First-principles data

Task: estimate the PBEsol result for LaScAl2O6 (P-3m1).
Answer: electron effective mass 0.41 m_0

Task: estimate the LDA result for tetragonal YBaSe2Cl (P4/mmm, No. 123).
Answer: electron effective mass 0.34 m_0

Q: What does LDA give for monoclinic ordered Si0.5Ge2.5N4 (Pm, No. 6) (sheared by +5.4% between the [001] and [010] axes)?
A: The electron effective mass is 0.31 m_0.

Q: What does r2SCAN give for tetragonal ordered MgSi0.25Ge0.75N2 (P-4, No. 81)?
A: The electron effective mass is 0.28 m_0.

Task: estimate the r2SCAN+D3(BJ) result for yellow mercuric iodide (Cmc2_1, No. 36).
Answer: electron effective mass 0.80 m_0
Measurements on HgI2 (phase not stated) find an electron mass of 0.39 m_e (along c, polaron mass, at 5 K or lower, cyclotron resonance).

Q: What does revTPSS give for cubic double perovskite TaBiBa2O6?
A: The electron effective mass is 0.69 m_0.

Q: What does r2SCAN give for Cd3Se2S (Pm)?
A: The electron effective mass is 0.11 m_0.

Q: What does r2SCAN+D3(BJ) give for triclinic C12H12N2Te2 (P-1, No. 2)?
A: The electron effective mass is 1.24 m_0.